First-principles data

crystal, symmetry, method, cell volume per atom [A^3/atom]
ZrNbO4, #115, LDA, 10.4
zinc-blende Sn0.5Ge0.5, -, GFN1-xTB (tight binding), 28.3